compound, space group, system, theory, remark, result, lab value
Al3PtMg3Ge2, P-62m, -, r2SCAN meta-GGA, -, cell parameter a 6.735 Å; c 4.013 Å; volumetric mass density 5.207 g/cc; average nearest-neighbor distance 2.631 Å; shortest nearest-neighbor distance 2.587 Å, -
SrMg2AuGa, I4mm, -, r2SCAN meta-GGA, -, cell parameter a 4.498 Å; c 11.81 Å, -
In2BaSb, P4mm, "Sn substitutional on In, 1 out of 16", r2SCAN meta-GGA, -, cell parameter a 4.605 Å; c 6.401 Å; average distance from the dopant site to its 6 nearest neighbors 3.203 Å; ΔV_atom/V_atom -0.190 %, -
ZrCuAl2, C2/m, "Ta substituting for Zr (16-fold site), 1 in 9", r2SCAN meta-GGA, -, cell parameter a 9.110 Å; b-axis lattice constant 5.261 Å; c 8.486 Å; average distance from the dopant site to its 16 nearest neighbors 3.048 Å; ΔV_atom/V_atom -1.169 %, -
Zr2Ir3PtSi4, C222, "Ti substituting for Zr, 1 in 6", r2SCAN meta-GGA, -, cell parameter a 5.574 Å; b-axis lattice constant 5.575 Å; c 10.10 Å; average distance from the dopant site to its 16 nearest neighbors 3.103 Å; ΔV_atom/V_atom -0.561 %, -
ZrTiTa2N4, Pmm2, "Hf substituting for Ti, 1 in 4", r2SCAN meta-GGA, -, cell parameter a 3.013 Å; b-axis lattice constant 5.471 Å; c 5.248 Å; average distance from the dopant site to its 6 nearest neighbors 2.244 Å; ΔV_atom/V_atom 1.109 %, -
ZnCu14Ge, Amm2, -, r2SCAN meta-GGA, -, cell parameter a 8.307 Å; b-axis lattice constant 5.169 Å; c 8.798 Å, -
Pt2FeW, P4/mmm, -, DFT (PBEsol), -, cell parameter a 2.718 Å; c 7.737 Å, -
PtKF6, R-3m, -, r2SCAN meta-GGA, -, cell parameter a 7.481 Å; c 7.256 Å; volumetric mass density 4.932 g/cc; average nearest-neighbor distance 2.018 Å; average distance between K and its 12 nearest neighbours 2.857 Å, -
ordered ZrIn0.5Al0.5, I4/mmm, "Cd substitutional on Al, 1 out of 8", r2SCAN meta-GGA, -, cell parameter a 4.368 Å; c 8.696 Å; average distance from the dopant site to its 12 nearest neighbors 3.109 Å; ΔV_atom/V_atom 0.628 %, -
Mg9Si5, P6_3/m, "Ag substitutional on Mg (4-fold site), 1 out of 18", r2SCAN meta-GGA, -, cell parameter a 7.143 Å; c 12.16 Å; average distance from the dopant site to its 4 nearest neighbors 2.727 Å; ΔV_atom/V_atom -0.996 %, -
La3O4At, P4/mmm, -, r2SCAN meta-GGA, -, cell parameter a 4.158 Å; c 9.924 Å, -
AlGa5InP7, Imm2, "B substitutional on Ga (site 3 of 5), 1 out of 10", r2SCAN meta-GGA, -, cell parameter a 3.850 Å; b-axis lattice constant 3.849 Å; c 38.35 Å; average distance from the dopant site to its 4 nearest neighbors 2.062 Å; ΔV_atom/V_atom -3.488 %, -
Al2InB2As5, Cm, "Cd substitutional on Al (site 2 of 2), 1 out of 6", r2SCAN meta-GGA, -, cell parameter a 6.596 Å; b-axis lattice constant 3.808 Å; c 16.40 Å; average distance from the dopant site to its 4 nearest neighbors 2.533 Å; ΔV_atom/V_atom 0.788 %, -
InLa2MgN, P4/mmm, "Fe substitutional on Mg, 1 out of 6", r2SCAN meta-GGA, -, cell parameter a 5.212 Å; c 4.370 Å; average distance from the dopant site to its 2 nearest neighbors 1.952 Å; ΔV_atom/V_atom -1.165 %, -
CdCuLaAs2, P3m1, -, r2SCAN meta-GGA, -, cell parameter a 4.292 Å; c 7.292 Å, -
Mn4N, Pm-3m, "Bi substitutional on Mn (12-fold site), 3.12% Bi-doped", DFT (PBEsol), doubtful, cell parameter a 3.727 Å; average distance from the dopant site to its 12 nearest neighbors 2.893 Å; ΔV_atom/V_atom 3.413 %, -
triclinic NbBiO4, -, "Cu substitutional on Bi (7-fold site), 1 out of 4", HSE06 hybrid DFT, -, cell parameter a 5.478 Å; b-axis lattice constant 7.613 Å; c 8.062 Å; average distance from the dopant site to its 7 nearest neighbors 2.316 Å; ΔV_atom/V_atom -0.533 %, -
AlAuNb, P-6m2, -, r2SCAN meta-GGA, -, cell parameter a 4.386 Å; c 3.037 Å, -
Mn5Ir, P-62m, -, DFT (PBEsol), -, cell parameter a 4.361 Å; c 3.997 Å; volumetric mass density 11.78 g/cc; average nearest-neighbor distance 2.465 Å; shortest nearest-neighbor distance 2.458 Å, -
Os2YbSi2, I4/mmm, "Ga substitutional on Si, 1 out of 10", r2SCAN meta-GGA, -, cell parameter a 4.175 Å; c 9.653 Å; average distance from the dopant site to its 5 nearest neighbors 2.485 Å; ΔV_atom/V_atom 0.670 %, -
In8Se, I4/mmm, -, r2SCAN meta-GGA, -, cell parameter a 11.53 Å; c 3.582 Å; volumetric mass density 6.954 g/cc; average nearest-neighbor distance 3.153 Å; shortest nearest-neighbor distance 3.082 Å, -
Ni2NbTiSi4, P4mm, "As substitutional on Si (site 2 of 3), 1 out of 16", DFT (PBEsol), -, cell parameter a 3.551 Å; c 8.485 Å; average distance from the dopant site to its 4 nearest neighbors 2.357 Å; ΔV_atom/V_atom 0.663 %, -
Pd2PtTe6, P-3m1, -, r2SCAN meta-GGA, -, cell parameter a 4.070 Å; c 15.82 Å, -
Al3Ga5As2Sb6, Pm, -, r2SCAN meta-GGA, -, cell parameter a 7.367 Å; b-axis lattice constant 4.257 Å; c 14.02 Å, -
Ir4MgSr2Sb3, C222, -, r2SCAN meta-GGA, -, cell parameter a 6.194 Å; b-axis lattice constant 6.201 Å; c 11.16 Å, -
Zn2Cd5Se3Te4, R3m, "Sb substitutional on Se (site 2 of 3), 1 out of 9", r2SCAN meta-GGA, -, cell parameter a 4.422 Å; c 76.29 Å; average distance from the dopant site to its 4 nearest neighbors 2.703 Å; ΔV_atom/V_atom 0.843 %, -
Ru2Sr2O7, I4_1/amd, -, DFT (PBEsol), -, cell parameter a 7.319 Å; c 10.35 Å, -
ThNa2Rb2O4, C2/m, "Pb substitutional on Na, 1 out of 6", r2SCAN meta-GGA, -, cell parameter a 13.29 Å; b-axis lattice constant 3.710 Å; c 9.155 Å; average distance from the dopant site to its 4 nearest neighbors 2.362 Å; ΔV_atom/V_atom 3.218 %, -
AgGaTe2, I-42d, -, r2SCAN meta-GGA, -, cell parameter a 6.363 Å; c 12.12 Å, "a = 6.301, c = 11.96 Å (chalcopyrite, 298 K)"
NiCo2Fe13, P4/mmm, "Pd substitutional on Co (site 1 of 2), 1 out of 4", r2SCAN meta-GGA, -, cell parameter a 5.732 Å; c 5.721 Å; average distance from the dopant site to its 8 nearest neighbors 2.546 Å; ΔV_atom/V_atom 1.703 %, -
Sc2Rh5AlB2, P4/mbm, -, r2SCAN meta-GGA, -, cell parameter a 9.292 Å; c 3.027 Å, -